DFT results

formula & space group & system & method & remark & v$_F$ (Fermi-surface average) [×10⁵ m/s] \\
\hline
Ga$_9$Ni$_{13}$ & C2/m, no. 12 & crystal structure from r²SCAN, cell edges b, c, a in order of increasing length & LAK & - & 3.28 \\
LiPd & P$\bar{6}$m2, no. 187 & cell and coordinates from the r²SCAN meta-GGA & LAK & - & 9.90 \\
AuGeSc & P6$_3$mc, no. 186 & cell and coordinates from the r²SCAN meta-GGA & DFT-r2SCAN & its Fermi surface is small, so slight doping could change this greatly & 4.28 \\
Al$_2$CTa$_3$ & P4$_1$32, no. 213 & cell and coordinates from the r²SCAN meta-GGA & DFT-r2SCAN & - & 3.35 \\
Mg4Rh7As6 & Im-3m & r2SCAN structure & r2SCAN + spin-orbit coupling & - & 3.58 \\
orthorhombic CuS & Cmcm & r2SCAN structure, axes a < b < c & DFT-HSE06 & - & 6.27 \\
Ga$_2$Sr & P6/mmm, no. 191 & cell and coordinates from the r²SCAN meta-GGA & r2SCAN + spin-orbit coupling & - & 6.53 \\
Y3Ni6Ga2 & Im-3m & r2SCAN structure & DFT-r2SCAN & - & 2.41 \\